DFT results

* W3NbS8 [Imm2], -3% biaxial strain in the (010) plane, other dimensions held: DFT-LDA electronic DOS in a window of about ±0.4 eV centered on the Fermi energy 0.283 states/eV per atom